Simulation summary

* Hf6 Sn2 Zn1, (10-10) film, about 13 Å thick (on the ordered crystal's own axes), with Sb for the outermost Sn: DFT-LDA work function 3.77 eV
* rhombohedral S1 Se1 Ta1 [R3m], sheet, 2 layers: DFT-LDA (remark: doubtful) work function 6.04 eV
* La2Y3 [R-3m], (11-20) surface, 5.4 Å film: r2SCAN meta-GGA work function 2.80 eV
* OsTe2 [Pnnm], (100) surface, 21.1 Å film: SCAN (remark: doubtful) work function 4.59 eV
* rhombohedral Al2 Nb2 Ti3(0001) surface [R-3m], 6.7 Å film: AM05 work function 2.92 eV
* Hf3TiPd2 [P4mm], (110) surface, 6.8 Å film: HSE06 hybrid DFT work function 3.86 eV
* tetragonal ordered Hf0.75Zr0.25C(110) surface [P4/mmm], 4.6 Å film: HSE06 hybrid DFT (remark: doubtful) work function 3.02 eV
* orthorhombic Ga1 Hf2 Zn2(110) surface [Cmmm], 8.0 Å film: DFT (PBEsol) work function 3.81 eV
* orthorhombic Ir1 Ru1(001) surface [Pmma], 4.7 Å film: DFT (PBEsol) work function 5.43 eV
* Ga3 Pt1 Ru2, (010) film, about 13 Å thick ({110} on the underlying cubic axes), with Fe for the outermost Ru: DFT-LDA work function 4.89 eV
* AlB2-type TaB2(10-11) surface, 12.4 Å film: v2-sregTM work function 4.44 eV; vs experiment: TaB2 (P6/mmm): work function = 4.06 eV (extrapolated to 0 K from linear high-temperature dependence)
* monoclinic Cu2 Ni1 Sn4(010) surface [C2/m], 10.3 Å film: TM work function 4.42 eV
* tetragonal Ag1 Cu2 Y3(110) surface [P4/mmm], 7.4 Å film: r2SCAN meta-GGA work function 3.23 eV
* C2 Mo1 V1, (10-10) film, about 10 Å thick, with Si for the outermost C: DFT (PBEsol) work function 4.84 eV
* Ru1 Se1 Sn1, (010) film, about 9 Å thick (on the ordered crystal's own axes): r2SCAN meta-GGA work function 4.53 eV
* monoclinic Mo1 Ta1 W4(001) surface [P2_1/m], 15.5 Å film: DFT-LDA work function 4.18 eV
* tetragonal Bi1 Ti2(100) surface [I4/mmm], 6.1 Å film: HISS work function 3.85 eV
* tetragonal Hf2 Ir1(100) surface [I4/mmm], 8.1 Å film: DFT (PBEsol) work function 3.89 eV
* Sc2SbTe [R-3m], (11-20) surface, 4.1 Å film: DFT-LDA work function 3.90 eV
* Co2AgAl [P-6m2], (11-20) surface, 6.7 Å film: HISS work function 4.23 eV
* monoclinic Sc2 Y3(001) surface [C2/c], 8.3 Å film: HISS work function 3.17 eV
* CrAs2 [Cmc21], (010) surface, 17.0 Å film: r2SCAN meta-GGA work function 4.95 eV
* Ag3 Pt1 Zn4, (110) film, about 8 Å thick: DFT (PBEsol) work function 4.60 eV
* Al2 As3 B1, (010) film, about 11 Å thick (on the ordered crystal's own axes), with Sb for the outermost As: HSE12s (remark: doubtful: this k-mesh is coarse for a metal) work function 3.94 eV